## β-TeO₃ (10-11)/rhombohedral Ba₂PCl (10-14) junction
r2SCAN+rVV10 results
separation work: 5.53 J m-2
shortest interatomic distance across the interface: 1.57 Å
interface dipole: 4.10 eV

## monolayer ZrSe3 on HfN(100)
r2SCAN+rVV10 with HSE06 band edges results
remark: the sheet didn't stay whole; this method failed a lab check: a barrier's change between two contacts, against spectra
electron barrier height: 0.261 eV
hole barrier height: 0.963 eV

## amorphous Hf₀.₇Tb₀.₃O₁.₈₅/GaN interface
dielectric-dependent PBE0 results
remark: a learned potential made the glass; 4f levels left out
calculated insulator band gap: 6.053 eV

## amorphous SiO2/largely crystalline HfO2 with an oxide layer of 75% Nb and 25% Y
r2SCAN meta-GGA results
remark: a learned potential made the glass
threshold voltage shift ΔVth: -0.268 V
thickness increase: 3.158 Å
E_form per cation w.r.t. crystalline oxide: -0.033 eV

## orthorhombic Cr₃C₂ (001)/monoclinic Al₂O₃ (100) junction
r2SCAN+rVV10 results
remark: this method failed a lab check: work of separation
separation work: 1.73 J m-2

## rhombohedral LaAlO₃ (01-12)/fcc Rh (100) junction
r2SCAN+rVV10 results
remark: this method missed its lab check
zero-frequency relative permittivity of the film's bulk crystal in the out-of-plane direction: 25.7
bulk high-frequency dielectric constant of the film material along the film normal: 4.44

## Au deposited on InGaAs₂ (110)
r2SCAN meta-GGA results
interface energy E_int: 0.53 J m-2

## tetragonal Pd₄S (100)/cubic ZrO₂ (110) junction
r2SCAN+rVV10 results
shortest interatomic distance across the interface: 2.09 Å
interface dipole: 1.13 eV

## largely disordered Cd on amorphous HfO2 with 7 O/nm² between them
r2SCAN meta-GGA results
remark: a learned potential made the glass
Φm,vac (separated metal slab): 4.942 eV

## crystalline Nb₃ZrC₄ gate electrode on amorphous ZrO₂, with 7 O/nm² at the interface
r2SCAN with HSE06 band edges results
remark: a learned potential made the glass; doubtful
hole barrier height: 3.858 eV

## monolayer MoTe₂ supported on HfN (100)
r2SCAN+rVV10 results
work of adhesion W_adh for rigid separation: 1.560 J m-2
interfacial separation d_int: 3.015 Å
WF of the contact: 2.299 eV
vacuum level with the sheet relative to that without it: 1.933 eV

## cubic LaTe (100)/tetragonal Cu₂ZnGeSe₄ (001) junction
r2SCAN+rVV10 results
remark: this method failed a lab check: work of separation
separation work: 1.49 J m-2